Simulation summary

formula & symmetry & system & functional & N(E) within ~0.2 eV of E$_F$ [states/eV per atom] & E(ε) − E(0) [meV atom⁻¹] & uniaxial tensile stress (negative in compression) [GPa] \\
\hline
Cu2Ga3 & P-3m1 & +1.5% uniaxial strain along [0001] & AM05 & 0.365 & 1.436 & 1.818 \\